DFT results

Task: estimate the harmonic transition-state theory on optB88-vdW//rev-vdW-DF2 result for cyclo[CH2CH2CH2CHCH]* → cyclo[CH2CH2CHCHCH]* + H* on Co/Si-terminated CoSi2(110) (remark: the same calculation in rev-vdW-DF2 missed its lab check on barriers).
Answer: lg(k_fwd/s⁻¹) at 200 °C 3.6, lg(k_fwd/s⁻¹) at 300 °C 5.2, lg(k_fwd/s⁻¹) at 400 °C 6.4, lg(k_rev/s⁻¹) at 300 °C, site-normalised, unit coverages 10.0 and log10 γ at 300 °C, γ = reaction probability per gas-surface collision -0.5

Task: estimate the r2SCAN+rVV10 result for a substrate-free Hf0.5Zr0.5O2 film with a thickness of 5 cation layers, cut parallel to the (111) plane of the polar Pca21 crystal (polar axis c, Hf and Zr in alternate planes, with 4 × (O replaced by 2 F) on each face per 45 Å² cell) (remark: not checked against measurements; includes the effect of the field from its faces' net charge).
Answer: surface excess energy per unit area, averaged over the top and bottom surfaces and referenced to the crystal and free HF and H2O at 0 K -0.846 J m-2, relative energy (references: monoclinic P21/c bulk, free HF and free H2O, 0 K) -200.9 meV per cation and ΔE_rxn per O exchanged for 2 F (clean-slab reference, HF consumed, H2O formed, negative if favored) -1.776 eV

Q: What does HSE06+rVV10 on r2SCAN+rVV10 geometries give for single Mo adatom on a free-standing h-BN monolayer containing a single N vacancy (remark: not checked against measurements; assumes that the spin changes freely)?
A: The energy barrier for penetration through the sheet from above, measured from the landing site is 3.30 eV and the E_b(bottom→top) through the sheet, referenced to the landing site is 3.30 eV.

Q: What does CCSD(T)//ωB97X-D3(BJ) give for the dissociative (e,2e) reaction of gas-phase ZnF(NH2) leading to neutral Zn(NH2) and the F⁺ ion (remark: not checked against measurements)?
A: The 0 K thermochemical threshold energy is 22.84 eV.